First-principles data

Mn2PtAg5B2 (Pmmn) by DFT-r2SCAN => formation energy -0.20 eV per atom
Pt4SbTe7 (P3m1) by optB86b-vdW => formation energy -0.38 eV per atom
Cu2ZnTcO6 (P-1) by DFT-r2SCAN => formation energy -1.17 eV per atom
Cs5CuSe3 (R3m) by DFT-PBE => net magnetic moment 0.00 μB per atom
PaUPt2 (F-43m) by DFT-r2SCAN => density 18.75 g/cm³, energy above competing phases 37 meV/atom, cohesive energy 6.67 eV/atom, states at Fermi level 0.67 per eV per atom
NaBaNiH3 (P6_3/mmc) by DFT-HSE06 => calculated least direct gap 2.40 eV
Fe2(OH)2F4·3H2O (C2) by r2SCAN+U+rVV10 => density 2.51 g/cm³, energy above competing phases 27 meV/atom
(HClO)2(Cl2) (P2_1/c) by PBE+D3 => net magnetic moment 0.00 μB per atom